Calculated properties

BaSrIn<sub>2</sub>P<sub>2</sub> (space group Imma) by optB88-vdW (remark: doubtful: it includes the strain energy of another functional's geometry) → mixing energy relative to SrInP and BaInP in the P4/nmm structure 13.96 meV/atom